Relaxed structures from a DFT study of Nb on C's site in SiC (P63mc)

They can include metastable forms and reference structures, such as a clean host or a free molecule. Learned potentials proposed many of the starting structures, and made any amorphous part.

A periodic cell (C47NbSi48, charge +4, atomic moments summing to 0.7 μB), relaxed in r2SCAN with forces of up to 0.27 eV/Å left:
96
Lattice="0 0 10.0772 9.2335 5.3309 0 0 10.6619 0" pbc="T T T"
Si 1.523 2.692 0.029
Si 4.588 2.681 0.016
Si 3.065 5.339 0.019
Si 6.111 5.335 0.016
Si 4.631 8.012 0.016
Si 7.696 8.02 0.028
Si 3.107 10.668 0.014
Si 6.152 10.669 0.017
Si 9.225 10.67 0.015
Nb 9.232 15.043 1.262
C 1.527 2.65 1.907
C 4.614 2.712 1.899
C 3.012 5.371 1.898
C 6.028 5.387 1.906
C 4.607 8.044 1.899
C 7.691 7.976 1.907
C 1.486 8.095 1.889
C 3.184 10.721 1.903
C 6.199 10.702 1.896
C 9.224 10.682 1.896
C 7.731 13.424 1.885
Si 3.095 1.824 2.545
Si 1.508 4.452 2.538
Si 4.527 4.479 2.544
Si 9.227 7.043 2.55
Si 3.084 7.143 2.538
Si 6.12 7.152 2.544
Si 4.685 9.808 2.542
Si 7.707 9.779 2.539
Si 6.134 12.476 2.536
Si 9.223 12.423 2.574
Si 7.379 4.513 2.743
Si 1.837 9.849 2.746
C 3.077 1.798 4.432
C 1.522 4.458 4.422
C 4.588 4.465 4.428
C 3.067 7.131 4.418
C 6.139 7.129 4.432
C 4.626 9.796 4.427
C 7.694 9.789 4.422
C 6.148 12.461 4.416
C 9.224 12.464 4.44
C 7.648 4.467 4.548
C 9.225 7.109 4.455
C 1.569 9.8 4.549
Si 1.54 2.692 5.038
Si 7.677 8.022 5.038
Si 6.163 10.678 5.049
Si 4.608 2.692 5.054
Si 3.054 5.347 5.05
Si 6.081 5.375 5.088
Si 9.225 5.363 5.072
Si 1.548 7.986 5.064
Si 4.61 8.023 5.054
Si 3.136 10.708 5.09
Si 9.225 10.666 5.056
Si 7.668 13.317 5.064
C 1.541 2.708 6.925
C 4.609 2.684 6.939
C 6.096 5.348 6.948
C 3.063 5.35 6.936
C 1.554 7.991 6.936
C 4.609 8.016 6.939
C 7.678 8.036 6.926
C 3.123 10.679 6.95
C 6.154 10.68 6.935
C 9.226 10.672 6.94
C 7.663 13.321 6.935
C 9.226 5.356 7.077
Si 1.678 0.981 7.506
Si 7.544 6.308 7.507
Si 9.225 14.111 7.47
Si 3.082 3.587 7.574
Si 6.125 3.57 7.563
Si 1.532 6.208 7.563
Si 4.571 6.25 7.585
Si 3.093 8.901 7.563
Si 6.138 8.917 7.573
Si 9.227 8.903 7.574
Si 7.687 11.538 7.561
Si 4.649 11.581 7.585
Si 9.228 5.438 9.038
C 1.574 0.908 9.445
C 7.649 6.235 9.448
C 9.224 14.184 9.367
C 3.06 3.568 9.47
C 6.125 3.574 9.456
C 1.528 6.221 9.459
C 4.598 6.239 9.475
C 3.095 8.906 9.457
C 6.162 8.897 9.469
C 9.227 8.893 9.469
C 4.623 11.57 9.474
C 7.691 11.55 9.457
Si 1.612 7.974 10.011
Si 7.605 13.304 10.011

A periodic cell (C91NbSi92, charge +4, atomic moments summing to 0.7 μB), relaxed in r2SCAN with forces of up to 0.17 eV/Å left:
184
Lattice="1.5389 7.9964 10.0772 10.7724 7.9964 0 -9.2335 10.6619 0" pbc="T T T"
Si 1.534 2.687 0.009
Si -3.081 5.33 0.011
Si 0 5.337 0.013
Si 3.072 5.333 0.009
Si -4.61 7.986 0.013
Si -1.539 7.99 0.019
Si 1.535 7.994 0.013
Si 4.597 7.991 0.003
Si -6.141 10.641 0.016
Si -3.079 10.656 0.018
Si 0.001 10.657 0.019
Si 3.075 10.66 0.013
Si 6.149 10.667 0.008
Si -4.622 13.325 0.013
Si -1.552 13.312 0.007
Si 1.541 13.319 0.012
Si 4.619 13.324 0.008
Nb 0.977 18.324 1.057
C 1.56 2.662 1.891
C 0.005 5.323 1.902
C 3.084 5.332 1.899
C -4.62 7.998 1.897
C -1.538 7.991 1.907
C 1.543 7.994 1.905
C 4.625 8 1.895
C 7.756 7.996 1.871
C 9.239 10.63 1.882
C -6.145 10.673 1.897
C -3.073 10.665 1.901
C 0.003 10.662 1.907
C 3.077 10.664 1.902
C 6.159 10.655 1.894
C -4.607 13.331 1.897
C -1.529 13.332 1.893
C 1.534 13.34 1.897
C 4.61 13.334 1.894
C 7.693 13.315 1.895
C -3.075 15.992 1.886
C 0.029 16.045 1.872
C 3.052 16.015 1.884
Si -1.534 4.448 2.528
Si 1.547 4.449 2.529
Si -3.078 7.102 2.526
Si 0.003 7.107 2.527
Si 3.075 7.106 2.527
Si 6.129 7.088 2.522
Si -4.599 9.77 2.538
Si -1.537 9.771 2.527
Si 1.54 9.772 2.527
Si 4.615 9.78 2.526
Si 7.692 9.789 2.544
Si -6.132 12.447 2.537
Si -3.074 12.438 2.534
Si 0.004 12.438 2.529
Si 3.076 12.444 2.526
Si 6.152 12.44 2.53
Si -4.618 15.098 2.528
Si -1.569 15.085 2.53
Si 1.55 15.096 2.549
Si 4.629 15.106 2.536
Si 10.815 9.809 2.571
Si 3.136 17.785 2.58
Si -0.278 17.608 2.868
C 1.54 4.431 4.419
C 0 7.103 4.44
C 3.078 7.104 4.437
C -4.623 9.773 4.425
C -1.543 9.773 4.421
C 1.538 9.773 4.439
C 4.616 9.774 4.417
C 7.691 9.76 4.43
C -6.152 12.437 4.425
C -3.077 12.437 4.423
C 0 12.445 4.42
C 3.073 12.449 4.415
C 6.147 12.436 4.42
C 9.224 12.424 4.413
C -4.607 15.1 4.417
C -1.534 15.103 4.42
C 1.528 15.112 4.433
C 4.605 15.11 4.42
C 7.682 15.097 4.415
C -3.07 17.768 4.412
C 3.071 17.774 4.442
C 1.54 20.424 4.437
C -0.041 17.745 4.611
Si -0.009 5.31 5.016
Si -1.561 7.994 5.014
Si 1.54 7.997 5.007
Si 4.626 7.999 5.018
Si -3.084 10.662 5.044
Si -0.011 10.674 5.021
Si 3.083 10.681 5.017
Si 6.149 10.667 5.048
Si -4.611 13.322 5.049
Si -1.543 13.318 5.049
Si 4.612 13.331 5.044
Si 7.682 13.322 5.036
Si -6.146 15.974 5.022
Si 6.147 15.993 5.044
Si 9.226 10.655 5.054
Si 1.537 13.325 5.051
Si -0.007 15.938 5.132
Si -3.077 15.986 5.05
Si 3.073 15.988 5.064
Si -1.585 18.678 5.127
Si 1.548 18.66 5.091
Si 4.624 18.664 5.064
Si 3.09 21.315 5.056
C -3.083 10.661 6.934
C -0.009 10.689 6.916
C 3.088 10.702 6.908
C 6.153 10.661 6.937
C -4.613 13.32 6.935
C -1.541 13.332 6.936
C 1.537 13.328 6.938
C 4.614 13.338 6.931
C 7.684 13.32 6.925
C 10.745 13.298 6.908
C -6.135 15.968 6.914
C -3.075 15.991 6.935
C 3.071 15.993 6.943
C 6.143 15.991 6.932
C 9.197 15.98 6.909
C -4.577 18.647 6.908
C 4.614 18.656 6.945
C -0.009 21.311 6.936
C 3.078 21.316 6.94
C 1.546 7.999 7.019
C -0.003 15.973 6.986
C -1.548 18.659 6.982
C 1.539 18.655 6.96
Si -0.131 8.954 7.464
Si 3.232 8.975 7.461
Si 9.208 14.201 7.535
Si -7.699 16.731 7.463
Si 7.69 11.546 7.565
Si -1.561 11.567 7.562
Si 1.539 11.566 7.56
Si 4.634 11.579 7.565
Si -3.079 14.212 7.569
Si -0.002 14.201 7.593
Si 3.076 14.219 7.572
Si 6.148 14.219 7.561
Si -4.603 16.871 7.56
Si -1.542 16.872 7.593
Si 1.539 16.875 7.591
Si 4.608 16.88 7.572
Si 7.659 16.887 7.552
Si 0.001 19.541 7.587
Si 3.081 19.539 7.583
Si 6.152 19.543 7.571
Si -3.061 19.558 7.591
Si 1.529 22.177 7.556
Si 4.626 22.182 7.565
Si 1.597 8.027 8.91
C 3.103 8.897 9.426
C 9.213 14.203 9.432
C 10.753 16.877 9.405
C 3.066 24.857 9.402
C -1.541 11.543 9.457
C 1.538 11.544 9.454
C 4.612 11.548 9.46
C -3.08 14.212 9.461
C -0.002 14.205 9.478
C 3.075 14.213 9.466
C 6.149 14.213 9.457
C -4.62 16.88 9.453
C -1.543 16.877 9.477
C 1.537 16.878 9.477
C 4.61 16.88 9.466
C 7.676 16.883 9.453
C -3.089 19.545 9.475
C -0.003 19.541 9.473
C 3.076 19.546 9.472
C 6.153 19.545 9.465
C -1.544 22.204 9.458
C 1.532 22.194 9.453
C 4.612 22.213 9.458
Si 9.168 15.967 10.026
Si 1.484 23.943 10.028
Si 0.002 10.691 10.071
Si 7.667 13.31 10.073
Si 4.644 23.974 10.073

A periodic cell (C47NbSi48, charge +4, net moment 1 μB), relaxed in HSE06 with forces of up to 0.28 eV/Å left:
96
Lattice="0 0 10.0772 9.2335 5.3309 0 0 10.6619 0" pbc="T T T"
Si 1.535 2.691 0.024
Si 4.598 2.655 0.012
Si 0.01 5.335 0.023
Si 3.068 5.335 0.018
Si 1.572 7.992 0.012
Si 4.625 8.003 0.022
Si 7.707 8.027 0.012
Si 3.098 10.646 0.023
Si 6.154 10.651 0.018
Nb 8.675 15.66 1.072
C 1.565 2.675 1.907
C 4.633 2.675 1.897
C 0.016 5.346 1.905
C 6.238 5.338 1.89
C 3.094 5.352 1.899
C 1.528 8.028 1.901
C 4.636 8.004 1.905
C 7.714 7.976 1.901
C 3.1 10.681 1.907
C 6.179 10.665 1.899
C 7.739 13.394 1.889
Si 3.1 1.791 2.541
Si 4.603 4.437 2.532
Si 1.554 4.462 2.541
Si 3.101 7.126 2.542
Si 4.642 9.777 2.541
Si 7.721 9.786 2.542
Si 6.142 12.43 2.532
Si 0.05 1.817 2.587
Si 0.023 7.108 2.554
Si 6.168 7.13 2.554
Si 1.602 9.799 2.59
Si 7.435 4.292 2.891
C 3.09 1.784 4.427
C 4.622 4.448 4.421
C 1.545 4.452 4.423
C 0 7.116 4.439
C 3.085 7.116 4.424
C 6.162 7.105 4.439
C 4.628 9.774 4.423
C 7.705 9.777 4.424
C 6.163 12.441 4.42
C 0.012 1.777 4.465
C 1.545 9.784 4.467
C 7.667 4.427 4.644
Si 1.567 2.689 5.04
Si 3.077 5.34 5.048
Si 1.554 7.985 5.044
Si 7.692 8.015 5.044
Si 3.113 10.674 5.041
Si 6.164 10.656 5.048
Si 0.023 0.014 5.07
Si 4.623 2.669 5.052
Si 0.009 5.327 5.054
Si 6.098 5.359 5.111
Si 4.618 8.006 5.055
Si 7.689 13.263 5.111
C 1.559 2.709 6.923
C 4.622 2.668 6.938
C 0.007 5.329 6.942
C 3.082 5.338 6.936
C 1.565 7.98 6.93
C 4.619 8.003 6.942
C 7.693 8.026 6.931
C 3.127 10.657 6.923
C 6.165 10.661 6.936
C 0.015 0.008 7.045
C 6.112 5.333 6.971
C 7.675 13.288 6.97
Si 1.712 0.988 7.484
Si 7.571 6.298 7.498
Si 0.007 8.738 7.496
Si 6.14 3.545 7.573
Si 0.01 3.567 7.574
Si 3.103 3.58 7.575
Si 1.548 6.2 7.574
Si 4.582 6.242 7.586
Si 3.094 8.886 7.573
Si 6.144 8.901 7.574
Si 7.697 11.508 7.586
Si 4.653 11.558 7.575
Si 0.071 0.04 8.928
C 7.691 6.217 9.433
C 9.229 14.211 9.429
C 1.572 0.907 9.45
C 6.144 3.546 9.46
C 0.007 3.556 9.466
C 3.076 3.558 9.469
C 1.538 6.23 9.468
C 4.602 6.23 9.476
C 3.083 8.889 9.466
C 6.164 8.879 9.468
C 4.62 11.547 9.469
C 7.697 11.53 9.476
Si 6.097 5.312 10.046
Si 7.648 13.283 10.045

A periodic cell (C47NbSi48, charge +5), relaxed in HSE06 with forces of up to 0.12 eV/Å left:
96
Lattice="0 0 10.0772 9.2335 5.3309 0 0 10.6619 0" pbc="T T T"
Si 1.531 2.691 0.023
Si 4.592 2.651 0.01
Si 0.007 5.335 0.021
Si 3.061 5.336 0.014
Si 1.568 7.996 0.002
Si 4.623 8.001 0.02
Si 7.708 8.022 0.001
Si 3.096 10.643 0.023
Si 6.152 10.644 0.014
Nb 8.634 4.985 1.02
C 1.575 2.677 1.91
C 4.636 2.676 1.894
C 6.25 5.332 1.878
C 0.021 5.352 1.905
C 3.091 5.363 1.896
C 7.741 7.924 1.892
C 4.645 8.005 1.904
C 1.5 8.075 1.894
C 3.105 10.688 1.91
C 6.188 10.655 1.896
C 7.742 13.407 1.878
Si 3.111 1.797 2.549
Si 4.602 4.437 2.531
Si 1.559 4.473 2.548
Si 3.108 7.139 2.547
Si 4.654 9.775 2.547
Si 7.737 9.782 2.547
Si 6.144 12.428 2.531
Si 0.087 1.853 2.631
Si 0.016 7.117 2.557
Si 6.172 7.118 2.556
Si 1.652 9.808 2.634
Si 7.42 4.284 2.888
C 3.093 1.786 4.431
C 1.548 4.453 4.426
C 4.624 4.451 4.417
C 0.001 7.116 4.438
C 3.083 7.122 4.424
C 6.163 7.104 4.438
C 4.631 9.776 4.425
C 7.71 9.771 4.423
C 6.167 12.441 4.417
C 0.02 1.779 4.48
C 1.551 9.789 4.481
C 7.673 4.43 4.636
Si 3.079 5.343 5.048
Si 6.167 10.656 5.048
Si 0.024 0.014 5.076
Si 1.578 2.695 5.052
Si 4.627 2.671 5.051
Si 0.011 5.326 5.057
Si 6.097 5.359 5.108
Si 1.551 7.982 5.052
Si 4.619 8.008 5.057
Si 7.688 8.014 5.051
Si 3.123 10.681 5.053
Si 7.69 13.262 5.108
C 1.56 2.71 6.931
C 4.62 2.667 6.937
C 0.006 5.328 6.943
C 3.08 5.339 6.936
C 1.561 7.981 6.937
C 4.617 8.002 6.942
C 7.693 8.023 6.936
C 3.127 10.657 6.931
C 6.164 10.659 6.935
C 0.013 0.007 7.039
C 6.108 5.329 6.967
C 7.67 13.286 6.968
Si 1.714 0.989 7.484
Si 7.563 6.292 7.488
Si 9.231 14.065 7.488
Si 6.135 3.542 7.567
Si 0.009 3.567 7.574
Si 3.103 3.582 7.576
Si 1.545 6.199 7.574
Si 4.578 6.242 7.581
Si 3.094 8.885 7.574
Si 6.141 8.9 7.574
Si 7.696 11.505 7.581
Si 4.654 11.558 7.576
Si 0.065 0.038 8.902
C 7.688 6.203 9.435
C 9.216 14.218 9.435
C 1.554 0.897 9.467
C 6.137 3.543 9.455
C 0.005 3.554 9.467
C 3.072 3.556 9.47
C 1.531 6.233 9.47
C 4.594 6.23 9.472
C 3.08 8.889 9.467
C 6.164 8.871 9.469
C 4.616 11.543 9.47
C 7.693 11.525 9.472
Si 6.078 5.306 10.033
Si 7.634 13.272 10.033

A periodic cell (C47NbSi48, charge -3), relaxed in HSE06 with forces of up to 0.29 eV/Å left:
96
Lattice="0 0 10.0772 9.2335 5.3309 0 0 10.6619 0" pbc="T T T"
Si 4.582 2.646 0.011
Si 1.457 2.658 0.005
Si 3.052 5.314 0.019
Si 7.721 7.938 0.041
Si 4.605 7.976 0.016
Si 1.5 8.054 0.045
Si 3.031 10.595 0.006
Si 6.127 10.649 0.019
Si 9.211 10.663 0.016
Nb 0.959 0.553 1.514
C 1.535 2.74 1.93
C 4.612 2.663 1.889
C 3.126 5.292 1.895
C 6.221 5.349 1.869
C 1.599 7.822 1.927
C 4.613 7.983 1.901
C 7.576 8.132 1.925
C 3.143 10.624 1.93
C 6.146 10.72 1.895
C 9.221 10.666 1.901
C 7.742 13.374 1.868
Si 8.031 15.296 2.346
Si 1.553 4.45 2.522
Si 4.675 4.431 2.497
Si 3.124 7.032 2.531
Si 6.146 7.111 2.514
Si 4.63 9.783 2.522
Si 7.654 9.848 2.53
Si 9.232 12.429 2.515
Si 6.175 12.493 2.496
Si 3.062 1.768 2.59
Si 9.076 7.394 2.709
Si 1.706 9.491 2.707
C 7.744 4.471 4.341
C 4.633 4.433 4.397
C 1.556 4.482 4.424
C 0.01 7.117 4.417
C 3.114 7.088 4.428
C 6.169 7.111 4.417
C 4.661 9.767 4.423
C 7.696 9.812 4.428
C 6.156 12.456 4.396
C 3.071 1.772 4.46
C 9.209 7.216 4.55
C 1.622 9.696 4.549
Si 4.62 2.667 5.039
Si 0.009 5.349 5.046
Si 3.103 5.324 5.047
Si 6.195 5.314 4.978
Si 4.638 7.994 5.046
Si 0.04 10.684 4.956
Si 6.163 10.686 5.046
Si 7.7 13.369 4.978
Si 1.539 2.711 5.071
Si 1.576 7.945 5.09
Si 7.668 8.053 5.091
Si 3.119 10.638 5.071
C 1.531 2.673 6.941
C 4.604 2.658 6.931
C 3.073 5.312 6.941
C 6.13 5.31 6.867
C 9.218 5.321 6.87
C 1.542 7.943 6.945
C 4.608 7.989 6.934
C 7.65 8.025 6.945
C 3.081 10.65 6.941
C 6.138 10.666 6.94
C 9.223 10.658 6.935
C 7.664 13.315 6.866
Si 1.521 0.877 7.546
Si 6.147 3.549 7.542
Si 7.649 6.223 7.472
Si 9.213 14.174 7.472
Si 3.067 3.537 7.585
Si 1.53 6.195 7.6
Si 4.612 6.205 7.556
Si 3.064 8.869 7.569
Si 6.13 8.889 7.599
Si 9.213 8.88 7.569
Si 4.597 11.548 7.585
Si 7.68 11.552 7.556
C 7.572 6.225 9.306
C 9.175 14.107 9.306
C 1.521 0.878 9.362
C 6.13 3.539 9.443
C 4.585 6.201 9.448
C 7.663 11.531 9.448
C 3.047 3.534 9.47
C 1.521 6.219 9.485
C 3.071 8.843 9.451
C 6.144 8.871 9.484
C 9.193 8.899 9.451
C 4.584 11.534 9.47
Si 9.063 5.232 9.782
Si 6.127 5.326 10.067
Si 7.675 13.305 10.067

A periodic cell (C47NbSi48, charge -2, net moment 1 μB), relaxed in HSE06 with forces of up to 0.26 eV/Å left:
96
Lattice="0 0 10.0772 9.2335 5.3309 0 0 10.6619 0" pbc="T T T"
Si 1.472 2.658 0.001
Si 4.591 2.651 0.004
Si 3.06 5.312 0.013
Si 1.506 8.021 0.025
Si 4.603 7.979 0.01
Si 7.698 7.956 0.024
Si 3.04 10.608 0
Si 6.131 10.656 0.013
Si 9.212 10.659 0.011
Nb 0.957 11.206 1.597
C 1.536 2.735 1.922
C 4.622 2.668 1.885
C 3.127 5.282 1.892
C 6.217 5.35 1.871
C 1.601 7.789 1.903
C 4.608 7.985 1.896
C 7.548 8.152 1.903
C 3.14 10.626 1.922
C 6.139 10.728 1.892
C 9.22 10.661 1.896
C 7.741 13.373 1.87
Si 7.994 4.615 2.378
Si 4.676 4.433 2.501
Si 1.55 4.453 2.525
Si 3.128 7.019 2.527
Si 6.139 7.113 2.512
Si 4.633 9.779 2.526
Si 7.645 9.859 2.527
Si 9.23 12.423 2.513
Si 6.178 12.495 2.5
Si 3.096 1.789 2.584
Si 9.042 7.457 2.686
Si 1.746 9.431 2.686
C 4.632 4.434 4.399
C 1.553 4.471 4.424
C 7.736 4.466 4.355
C 0.009 7.113 4.414
C 3.106 7.087 4.423
C 6.164 7.113 4.414
C 4.649 9.771 4.424
C 7.691 9.807 4.423
C 6.157 12.455 4.398
C 3.075 1.775 4.456
C 9.212 7.199 4.524
C 1.608 9.708 4.524
Si 0.026 0.014 4.979
Si 4.625 2.669 5.044
Si 0.006 5.344 5.044
Si 3.101 5.322 5.046
Si 6.188 5.318 4.987
Si 4.631 7.994 5.044
Si 6.16 10.686 5.046
Si 7.7 13.361 4.987
Si 1.54 2.702 5.071
Si 1.568 7.948 5.084
Si 7.668 8.044 5.084
Si 3.111 10.644 5.071
C 1.531 2.668 6.945
C 4.607 2.659 6.933
C 3.074 5.313 6.936
C 6.133 5.314 6.874
C 9.22 5.323 6.886
C 1.543 7.951 6.942
C 4.608 7.989 6.931
C 7.657 8.022 6.941
C 3.077 10.653 6.945
C 6.139 10.666 6.936
C 9.224 10.657 6.932
C 7.669 13.316 6.875
Si 6.15 3.55 7.544
Si 7.652 6.223 7.485
Si 9.216 14.176 7.486
Si 1.521 0.877 7.557
Si 3.069 3.54 7.58
Si 1.532 6.194 7.588
Si 4.612 6.207 7.553
Si 3.066 8.871 7.568
Si 6.131 8.891 7.588
Si 9.215 8.88 7.567
Si 4.602 11.549 7.58
Si 7.682 11.552 7.554
C 7.586 6.228 9.326
C 9.186 14.118 9.328
C 1.524 0.879 9.396
C 6.136 3.543 9.444
C 4.588 6.205 9.447
C 7.669 11.533 9.447
C 3.053 3.535 9.467
C 1.524 6.207 9.472
C 3.065 8.852 9.453
C 6.137 8.878 9.472
C 9.197 8.889 9.453
C 4.59 11.539 9.466
Si 9.077 5.242 9.827
Si 6.13 5.329 10.067
Si 7.679 13.307 10.067

A periodic cell (C47NbSi48, charge +4, net moment 1 μB), relaxed in DD-RSH-CAM with forces of up to 0.27 eV/Å left:
96
Lattice="0 0 10.0772 9.2335 5.3309 0 0 10.6619 0" pbc="T T T"
Si 1.535 2.691 0.023
Si 4.598 2.655 0.012
Si 0.01 5.335 0.023
Si 3.069 5.335 0.018
Si 1.572 7.992 0.011
Si 4.626 8.002 0.022
Si 7.707 8.027 0.012
Si 3.098 10.645 0.023
Si 6.154 10.651 0.018
Nb 8.673 15.658 1.069
C 1.565 2.675 1.907
C 4.632 2.675 1.897
C 0.016 5.346 1.905
C 6.236 5.339 1.889
C 3.093 5.352 1.899
C 1.528 8.027 1.901
C 4.636 8.004 1.905
C 7.713 7.976 1.901
C 3.1 10.681 1.907
C 6.179 10.665 1.898
C 7.739 13.392 1.889
Si 3.099 1.791 2.541
Si 4.603 4.437 2.533
Si 1.554 4.462 2.542
Si 3.101 7.126 2.542
Si 4.642 9.777 2.542
Si 7.721 9.786 2.542
Si 6.142 12.43 2.532
Si 0.05 1.818 2.587
Si 0.023 7.108 2.554
Si 6.168 7.13 2.554
Si 1.603 9.799 2.591
Si 7.434 4.291 2.889
C 3.09 1.784 4.427
C 4.622 4.448 4.421
C 1.545 4.452 4.424
C 0 7.115 4.439
C 3.085 7.116 4.424
C 6.162 7.105 4.439
C 4.628 9.774 4.424
C 7.705 9.777 4.424
C 6.163 12.441 4.421
C 0.012 1.778 4.465
C 1.546 9.784 4.467
C 7.667 4.427 4.644
Si 1.567 2.689 5.04
Si 3.077 5.34 5.048
Si 1.554 7.985 5.044
Si 7.692 8.015 5.044
Si 3.113 10.675 5.041
Si 6.164 10.656 5.048
Si 0.024 0.014 5.069
Si 4.623 2.669 5.052
Si 0.009 5.327 5.055
Si 6.098 5.359 5.111
Si 4.618 8.006 5.055
Si 7.689 13.263 5.11
C 1.56 2.71 6.923
C 4.622 2.668 6.938
C 0.007 5.329 6.942
C 3.082 5.338 6.936
C 1.565 7.979 6.93
C 4.618 8.003 6.942
C 7.693 8.026 6.931
C 3.127 10.657 6.923
C 6.165 10.661 6.936
C 0.015 0.008 7.045
C 6.112 5.333 6.97
C 7.675 13.287 6.97
Si 1.712 0.988 7.484
Si 7.572 6.298 7.498
Si 0.007 8.738 7.496
Si 6.141 3.545 7.573
Si 0.01 3.566 7.574
Si 3.103 3.58 7.576
Si 1.548 6.2 7.575
Si 4.583 6.242 7.586
Si 3.094 8.886 7.574
Si 6.144 8.901 7.575
Si 7.697 11.508 7.586
Si 4.653 11.558 7.575
Si 0.071 0.04 8.928
C 7.691 6.218 9.433
C 9.229 14.21 9.429
C 1.573 0.907 9.451
C 6.143 3.546 9.46
C 0.007 3.556 9.466
C 3.076 3.558 9.469
C 1.538 6.23 9.469
C 4.602 6.23 9.476
C 3.083 8.889 9.466
C 6.165 8.879 9.468
C 4.62 11.547 9.469
C 7.697 11.53 9.476
Si 6.097 5.312 10.046
Si 7.648 13.284 10.044

A periodic cell (C47NbSi48, charge +5), relaxed in DD-RSH-CAM:
96
Lattice="0 0 10.0772 9.2335 5.3309 0 0 10.6619 0" pbc="T T T"
Si 1.531 2.692 0.023
Si 4.592 2.651 0.01
Si 0.007 5.335 0.021
Si 3.061 5.336 0.014
Si 1.568 7.996 0.002
Si 4.623 8.001 0.02
Si 7.708 8.022 0.001
Si 3.096 10.642 0.023
Si 6.151 10.644 0.014
Nb 8.632 4.984 1.018
C 1.575 2.677 1.91
C 4.636 2.676 1.894
C 6.249 5.334 1.878
C 0.021 5.352 1.905
C 3.09 5.362 1.896
C 7.739 7.926 1.892
C 4.645 8.005 1.904
C 1.5 8.072 1.893
C 3.105 10.689 1.91
C 6.187 10.655 1.896
C 7.743 13.405 1.878
Si 3.111 1.797 2.549
Si 4.602 4.437 2.531
Si 1.559 4.473 2.548
Si 3.109 7.138 2.548
Si 4.653 9.775 2.547
Si 7.737 9.783 2.548
Si 6.143 12.428 2.531
Si 0.085 1.854 2.631
Si 0.016 7.117 2.557
Si 6.172 7.118 2.556
Si 1.652 9.806 2.633
Si 7.42 4.283 2.886
C 3.093 1.786 4.431
C 1.548 4.454 4.426
C 4.624 4.451 4.417
C 0.001 7.116 4.439
C 3.084 7.121 4.424
C 6.163 7.104 4.438
C 4.631 9.775 4.426
C 7.71 9.771 4.424
C 6.167 12.441 4.417
C 0.02 1.78 4.48
C 1.552 9.789 4.481
C 7.673 4.43 4.636
Si 3.079 5.343 5.048
Si 6.167 10.656 5.048
Si 0.024 0.014 5.075
Si 1.578 2.695 5.052
Si 4.627 2.671 5.052
Si 0.011 5.327 5.057
Si 6.098 5.359 5.108
Si 1.551 7.981 5.052
Si 4.619 8.008 5.057
Si 7.688 8.014 5.051
Si 3.123 10.681 5.052
Si 7.691 13.263 5.108
C 1.56 2.711 6.93
C 4.62 2.667 6.937
C 0.006 5.328 6.943
C 3.08 5.339 6.936
C 1.562 7.981 6.937
C 4.617 8.003 6.942
C 7.693 8.024 6.936
C 3.128 10.657 6.93
C 6.164 10.659 6.935
C 0.013 0.007 7.038
C 6.108 5.329 6.967
C 7.67 13.286 6.968
Si 1.714 0.989 7.483
Si 7.564 6.292 7.489
Si 9.232 14.065 7.489
Si 6.136 3.542 7.567
Si 0.009 3.567 7.574
Si 3.104 3.581 7.576
Si 1.545 6.199 7.574
Si 4.578 6.242 7.581
Si 3.094 8.886 7.574
Si 6.141 8.9 7.574
Si 7.696 11.505 7.581
Si 4.654 11.558 7.576
Si 0.066 0.038 8.903
C 7.688 6.204 9.436
C 9.216 14.218 9.436
C 1.556 0.898 9.468
C 6.137 3.543 9.455
C 0.005 3.554 9.467
C 3.072 3.556 9.47
C 1.531 6.233 9.47
C 4.593 6.23 9.472
C 3.08 8.889 9.467
C 6.163 8.872 9.469
C 4.616 11.544 9.47
C 7.693 11.524 9.472
Si 6.078 5.306 10.032
Si 7.634 13.272 10.033

A periodic cell (C47NbSi48, charge -3), relaxed in DD-RSH-CAM with forces of up to 0.34 eV/Å left:
96
Lattice="0 0 10.0772 9.2335 5.3309 0 0 10.6619 0" pbc="T T T"
Si 4.584 2.646 0.01
Si 1.46 2.66 0.003
Si 3.053 5.315 0.019
Si 7.72 7.94 0.04
Si 4.605 7.977 0.015
Si 1.502 8.052 0.044
Si 3.034 10.596 0.004
Si 6.128 10.649 0.019
Si 9.211 10.662 0.016
Nb 0.963 0.556 1.516
C 1.535 2.738 1.929
C 4.614 2.663 1.889
C 3.125 5.291 1.894
C 6.221 5.349 1.869
C 1.597 7.821 1.927
C 4.612 7.983 1.901
C 7.575 8.131 1.924
C 3.142 10.625 1.93
C 6.145 10.719 1.894
C 9.221 10.664 1.901
C 7.743 13.374 1.868
Si 8.027 15.293 2.348
Si 1.552 4.448 2.522
Si 4.673 4.432 2.497
Si 3.123 7.031 2.531
Si 6.144 7.112 2.514
Si 4.628 9.783 2.522
Si 7.653 9.847 2.53
Si 9.232 12.427 2.515
Si 6.175 12.492 2.496
Si 3.065 1.77 2.59
Si 9.074 7.398 2.711
Si 1.709 9.488 2.708
C 7.744 4.47 4.341
C 4.633 4.433 4.397
C 1.556 4.482 4.423
C 0.01 7.117 4.418
C 3.113 7.088 4.428
C 6.169 7.111 4.416
C 4.661 9.767 4.422
C 7.696 9.812 4.427
C 6.156 12.456 4.396
C 3.07 1.772 4.46
C 9.209 7.216 4.55
C 1.622 9.697 4.549
Si 4.62 2.667 5.039
Si 0.009 5.348 5.046
Si 3.103 5.324 5.046
Si 6.194 5.314 4.979
Si 4.638 7.994 5.046
Si 0.039 10.683 4.956
Si 6.163 10.686 5.045
Si 7.699 13.368 4.979
Si 1.539 2.712 5.072
Si 1.576 7.945 5.091
Si 7.668 8.053 5.091
Si 3.119 10.637 5.071
C 1.531 2.672 6.942
C 4.605 2.658 6.931
C 3.072 5.312 6.94
C 6.13 5.311 6.867
C 9.218 5.321 6.872
C 1.541 7.942 6.946
C 4.607 7.989 6.934
C 7.649 8.025 6.946
C 3.08 10.65 6.942
C 6.137 10.666 6.939
C 9.223 10.657 6.934
C 7.664 13.315 6.867
Si 6.148 3.549 7.542
Si 7.648 6.223 7.474
Si 1.522 11.539 7.548
Si 9.213 14.173 7.474
Si 3.067 3.537 7.585
Si 1.53 6.195 7.599
Si 4.612 6.205 7.555
Si 3.063 8.869 7.569
Si 6.129 8.889 7.598
Si 9.212 8.879 7.568
Si 4.597 11.549 7.585
Si 7.68 11.552 7.555
C 7.574 6.225 9.308
C 9.176 14.108 9.308
C 1.522 0.879 9.365
C 6.131 3.54 9.444
C 4.586 6.202 9.448
C 7.664 11.531 9.448
C 3.049 3.534 9.47
C 1.522 6.219 9.485
C 3.071 8.844 9.451
C 6.144 8.871 9.483
C 9.193 8.899 9.451
C 4.585 11.535 9.47
Si 9.064 5.233 9.781
Si 6.127 5.327 10.067
Si 7.675 13.304 10.067
